When Sn_5 cluster adsorbed on Ir(111) (adsorbed without reacting with the surface) is calculated with RPBE (remark: the same calculation in r2SCAN+rVV10 missed its lab check), the E$_{upright}$/heaped − E$_{flat}$ is 1.68 eV.

When H_i defect in amorphous In-Mg oxide, cation ratio In:Mg = 5:1 (averaged over sites, Fermi level at E$_{C}$, chemical potential from ½H$_{2}$) is calculated with HISS (remark: a learned potential made the glass; not checked against measurements; some of its traps are shallow in r2SCAN, and may ionise in a larger cell), the E^f (q = -1) is 0.76 eV.

When the reaction C=C + NH3 → C(NH2)-CH of one molecule with one C=C bond in hydrogenated amorphous carbon (a-C:H) with 36% H (modelled as C96H54) (lowest found in a search over such bonds) is calculated with rev-vdW-DF2 on r2SCAN+rVV10 geometries (remark: the same calculation in r2SCAN+rVV10 missed its lab check on reaction energies; the glass is a bond-switching model), the energy of reaction from the separated gas molecule and glass, negative when energetically favored is -0.93 eV.

We ran RPBE on r2SCAN+rVV10 geometries on one gold atom on an unsupported 1T-phase ZrS$_{2}$ monolayer with one sulfur vacancy on the upper side (remark: the same calculation in r2SCAN+rVV10 missed its lab check) and found that its energy at the through-sheet saddle point with respect to an adatom on the defect-free sheet is 0.63 eV.

We ran LAK on r2SCAN geometries on an O atom (bonded to 3 In and 1 Zn; 2.62 Å from the defect) at an O vacancy holding one H (charge -1; as H on metal; the missing O was bonded to 3 In and 1 Zn; nearest metals In at 1.8 Å, In at 2.2 Å, Zn at 2.2 Å, In at 2.3 Å and Zn at 3.7 Å) in a-InGaZnO (In:Ga:Zn = 2:1:2) (remark: such values missed their lab check; a learned potential made the glass; it may ionize in a larger cell; metals trap two of the electrons, and in HSE06 such forms are almost never as stable as charge +1) and found that its ¹⁷O quadrupole coupling constant (C_Q) is -1.85 MHz.

We ran DFT-r2SCAN on the Hf–P complex ($\mathrm{Hf_{Ge}}$–$\mathrm{P_{Ge}}$) in α-quartz germanium oxide [P3$_{1}$21] (charge +1, atom: Hf with 4 O at 1.92 to 2.01 Å, part of the defect) and found that its net Bader charge on Hf in the ground state is 2.60 e.

We ran DFT-HSE06 on the Ca–Ge complex ($\mathrm{Ca_{Y}}$–$\mathrm{Ge_{Y}}$) in cubic yttrium(III) oxide [Ia$\bar{3}$] (most favourable atomic arrangement for each defect charge) (remark: the supercell may bias an open shell's anisotropy; not checked against measurements) and found that its minimum dE_f/dε over defect orientations for biaxial tensile strain in the (001) plane, q = +2, E$_{F}$ at the VBM is -11 meV/%, its (dE_f/dε_∥)_max over orientations, (001) biaxial strain, tension positive, q = +2, E$_{F}$ = E$_{VBM}$ is 63 meV/%, its strain sensitivity of the defect formation energy under [110] uniaxial tensile stress, signed minimum over orientations (q = +2, Fermi level at VBM) is -5 meV/% and its formation energy change per unit tensile strain under [110] uniaxial stress, highest value over orientations, q = +2, E$_{F}$ at the valence band maximum is 30 meV/%.

We ran PBEsol at r2SCAN's lattice on the Al–H complex ($\mathrm{Al_{Mg}}$–$\mathrm{H_{i}}$) in B1 magnesia (Cs-symmetric defect, net charge 0) and found that its average distance between the defect H and its 3 neighbouring Mg atoms in a supercell of 78 lattice sites sampled at a single k-point is 1.754 Å and its shortest Al–O bond length at the defect (78-site supercell, single k-point) is 1.802 Å.

We ran LAK on r2SCAN geometries on an O atom (bonded to 2 Ga and 1 Zn; 2.82 Å from the defect) at an O vacancy holding one H (charge -1; as H on metal; the missing O was bonded to 1 Ga and 2 Zn; nearest metals Ga at 1.7 Å, Zn at 2.0 Å, Zn at 2.3 Å, Zn at 2.8 Å and Ga at 3.6 Å) in amorphous ternary oxide containing gallium and zinc in a mole ratio of 1 to 1 (remark: such values missed their lab check; a learned potential made the glass; it may ionize in a larger cell; metals trap two of the electrons) and found that its ¹⁷O quadrupole coupling constant (C_Q) is 4.58 MHz.

When bond cleavage in CH$_{2}$OH* yielding HCHO* + H* on ε-TaN(10$\bar{1}$1) terminated by N atoms is calculated with rev-vdW-DF2, the length of the breaking O-H bond in the transition state is 1.21 Å, the magnitude of the imaginary frequency at the transition state in the rigid-slab approximation is 1279 1/cm, the q$_{Bader}$(ads) at the TS is -0.46 e and the ZPE correction to the forward barrier is -0.12 eV.

When P63mc 4H-SiC with 2.78% O occupancy of the C sublattice (1.3×10²¹ cm⁻³) (periodically repeated neutral dopants, k site coordinated by 4 Si, r2SCAN lattice constants of the pristine host, site symmetry m, no SOC) is calculated with LAK on r2SCAN geometries (remark: not checked against measurements; another form is close in energy, and other methods may prefer it), the ΔE$_{V}$ on doping (host-core aligned) is -0.077 eV, the VBM spectral weight is 91 %, the O contribution to the valence band maximum is 1.1 %, the dopant-induced CB edge shift (host-core reference) is -0.034 eV, the remaining spectral weight at the bottom of the conduction band is 93 % and the O character at the bottom of the conduction band is 1.4 %.

We ran r2SCAN on r2SCAN+rVV10 geometries on a Ti atom (in Cl3Ti; bonded to 3 Cl, and to O of the surface) of the adsorbed product of the step O-H* + TiCl4 → O-TiCl3* + HCl on dimer-reconstructed Si$_{0.5}$Ge$_{0.5}$(100) bearing OH on Si and H on Ge in all dimers, in an alternating left-right pattern along the row (coverage = 0.82/nm2) (remark: one random arrangement of the alloy; the product may have lower forms) and found that its Ti Bader charge (ground state) is 2.06 e.